Computed values

We ran r²SCAN+rVV10 with HSE06 band edges on a film of Pbcn CaNb2O6(100) on F-43m BeTe(110) and found that its VBO (CaNb2O6 relative to BeTe) is -0.48 eV and its CBO (CaNb2O6 relative to BeTe) is 2.42 eV.
We ran r²SCAN+rVV10 with HSE06 band edges on WS2 monolayer supported on Mo(111) (remark: this method failed a lab check: a barrier's change between two contacts, against spectra) and found that its ΦBn is 0.66 eV and its ΦBp is 1.407 eV.